Simulation summary

formula  case  functional  remark  result
amorphous In-Zn-O with In:Zn = 1:3  In atom (bonded to 6 O at 2.05 to 2.43 Å), no defects, quench #6  HSE06 on r²SCAN geometries  such values missed their lab check, which had only other elements; a learned potential made the glass; the sign means little, as η is near 1  C_Q(¹¹⁵In) -218 MHz
amorphous In2O3  In atom (bonded to 6 O at 2.10 to 2.38 Å), defect-free, quenched sample 6  HSE06 on r²SCAN geometries  such values missed their lab check, which had only other elements; a learned potential made the glass  C_Q(¹¹⁵In) -234 MHz
amorphous In-Zn-O with In:Zn = 1:1  In atom (bonded to 6 O at 2.13 to 2.32 Å), no defects, quench #7  HSE06 on r²SCAN geometries  such values missed their lab check, which had only other elements; a learned potential made the glass  C_Q(¹¹⁵In) -159 MHz
amorphous In-Ga-Zn oxide (In:Ga:Zn = 10:1:1)  In atom (bonded to 5 O at 2.02 to 2.32 Å), defect-free, quenched sample 7  HSE06 on r²SCAN geometries  such values missed their lab check, which had only other elements; a learned potential made the glass  C_Q(¹¹⁵In) 251 MHz
a-In–Ga–Zn–O with cation ratio In:Ga:Zn = 3:1:1  In atom (bonded to 4 O; to 5 O without the defect; 2.31 Å from the defect) at an O vacancy (charge +2; the missing O was bonded to 3 In and 1 Zn; nearest metals Zn at 2.1 Å, In at 2.3 Å, In at 2.4 Å, In at 2.6 Å and Ga at 3.8 Å)  HSE06 on r²SCAN geometries  such values missed their lab check, which had only other elements; a learned potential made the glass  C_Q(¹¹⁵In) -224 MHz
a-In–Ga–Zn–O with cation ratio In:Ga:Zn = 2:1:3  In atom (bonded to 5 O; 2.72 Å from the defect) at interstitial H (charge +1; as a hydroxyl; nearest metals In at 2.6 Å, Ga at 2.6 Å, In at 2.7 Å, In at 3.1 Å and In at 3.2 Å)  HSE06 on r²SCAN geometries  such values missed their lab check, which had only other elements; a learned potential made the glass; includes a lasting rearrangement of the glass  C_Q(¹¹⁵In) -158 MHz
a-In–Ga–Zn–O with cation ratio In:Ga:Zn = 5:1:3  In atom (bonded to 6 O; 2.68 Å from the defect) at interstitial H (charge +1; as a hydroxyl; nearest metals Zn at 2.6 Å, In at 2.6 Å, In at 2.7 Å, In at 2.7 Å and In at 2.8 Å)  LAK on r²SCAN geometries  such values missed their lab check, which had only other elements; a learned potential made the glass  C_Q(¹¹⁵In) 116 MHz
amorphous In-Zn-O with In:Zn = 2:1  In atom (bonded to 6 O; 3.82 Å from the defect) at an O vacancy holding one H (charge -1; as H on metal; the missing O was bonded to 3 In; nearest metals In at 1.9 Å, In at 2.0 Å, In at 2.7 Å, Zn at 3.0 Å and Zn at 3.1 Å)  r²SCAN  such values missed their lab check, which had only other elements; a learned potential made the glass; it may ionize in a larger cell; metals trap two of the electrons, and in HSE06 such forms are almost never as stable as charge +1  C_Q(¹¹⁵In) -94 MHz; ηQ 0.22
amorphous In-Ga-O with In:Ga = 2:1  In atom (bonded to 6 O; 3.99 Å from the defect) at an O vacancy (charge +2; the missing O was bonded to 3 In; nearest metals In at 2.2 Å, In at 2.3 Å, In at 2.5 Å, In at 3.4 Å and In at 3.4 Å)  r²SCAN  such values missed their lab check, which had only other elements; a learned potential made the glass  C_Q(¹¹⁵In) -200 MHz; ηQ 0.62
amorphous In-Ga-Zn oxide (In:Ga:Zn = 3:2:1)  In atom (bonded to 5 O; 3.32 Å from the defect) at an O vacancy with one H 2.9 Å away (charge -1; as H on metal; the missing O was bonded to 1 In, 1 Ga and 2 Zn; the metals nearest to the vacant site are Ga at 1.7 Å, In at 1.9 Å, Zn at 2.2 Å, Zn at 2.3 Å and In at 3.6 Å)  r²SCAN  such values missed their lab check, which had only other elements; a learned potential made the glass; it may ionize in a larger cell; metals trap two of the electrons, and in HSE06 such forms are almost never as stable as charge +1  C_Q(¹¹⁵In) -158 MHz; ηQ 0.58
amorphous In-Zn oxide (In:Zn = 1:2)  In atom (bonded to 5 O; to 6 O without the defect; 2.71 Å from the defect) at an O vacancy (charge 0; the missing O was bonded to 3 In and 2 Zn; nearest metals Zn at 1.6 Å, In at 1.9 Å, In at 2.4 Å, Zn at 2.4 Å and In at 2.7 Å)  r²SCAN  such values missed their lab check, which had only other elements; a learned potential made the glass; includes a lasting rearrangement of the glass  C_Q(¹¹⁵In) -295 MHz; ηQ 0.86
amorphous In-Zn-O with In:Zn = 5:1  In atom (bonded to 6 O; 3.18 Å from the defect) at an O vacancy (charge +2; the missing O was bonded to 3 In; nearest metals In at 2.3 Å, In at 2.5 Å, In at 2.8 Å, In at 3.2 Å and In at 3.2 Å)  LAK on r²SCAN geometries  such values missed their lab check, which had only other elements; a learned potential made the glass  C_Q(¹¹⁵In) -163 MHz
low-density a-InGaZnO4 model with ρ = 5.53 g·cm⁻³  In atom (neighbours O at 2.08, 2.13 and 2.26 Å; H at 1.69 Å; nearest metal Ga at 3.37 Å; 1.69 Å from the defect) at an O vacancy with one H 2.7 Å away (charge -1; as H on metal; the missing O was bonded to 2 In and 1 Zn; the metals nearest to the vacant site are Zn at 1.7 Å, In at 1.7 Å, In at 2.3 Å, Zn at 3.2 Å and In at 3.3 Å)  r²SCAN  such values missed their lab check, which had only other elements; a learned potential made the glass; metals trap two of the electrons, and in HSE06 such forms are almost never as stable as charge +1  C_Q(¹¹⁵In) -594 MHz; ηQ 0.55
a-In–Ga–Zn–O with cation ratio In:Ga:Zn = 5:1:6  In atom (bonded to 6 O at 2.09 to 2.32 Å), no defects, quench #6  HSE06 on r²SCAN geometries  such values missed their lab check, which had only other elements; a learned potential made the glass  C_Q(¹¹⁵In) -162 MHz
amorphous In-Ga-O with In:Ga = 3:1  In atom (bonded to 4 O at 2.00 to 2.22 Å), no defects, quench #7  HSE06 on r²SCAN geometries  such values missed their lab check, which had only other elements; a learned potential made the glass  C_Q(¹¹⁵In) -443 MHz
a-In–Ga–Zn–O with cation ratio In:Ga:Zn = 1:3:6  In atom (neighbours O at 2.10, 2.20, 2.25 and 2.27 Å; H at 1.78 Å; nearest metal Zn at 2.95 Å; 1.78 Å from the defect) at an O vacancy holding one H (charge -1; as H on metal; the missing O was bonded to 1 In, 1 Ga and 2 Zn; nearest metals Zn at 1.5 Å, Ga at 1.7 Å, Zn at 2.0 Å, In at 2.6 Å and Ga at 3.5 Å)  r²SCAN  such values missed their lab check, which had only other elements; a learned potential made the glass; metals trap two of the electrons, and in HSE06 such forms are almost never as stable as charge +1  C_Q(¹¹⁵In) -350 MHz; ηQ 0.46